When C_Si substitutional defect at the coincidence-site interface of B20-type CoSi(001) and N-terminated TiN(111) (interfacial solute density of one atom per 1.15 nm², 6:15 surface cells in coincidence at 0°, TiN side strained by 1.5% and -2.4%) is calculated with r2SCAN meta-GGA (remark: not checked against measurements; an idealized interface, with no sites tried inside the TiN; r2SCAN probably overstates its magnetism; may not be fully relaxed; the host has moments that may be an artifact; the interface was relaxed in a higher electronic state), the E_seg at the TiN fracture surface vs. a bulk CoSi substitutional site (negative = bound) is -1.24 eV.